monoclinic H2 K2 S1 Se1 [Pm]
functional: HSE06
calculated smallest valence-to-conduction band separation at the same k-point: 4.05 eV
calculated band gap with SOC: 3.97 eV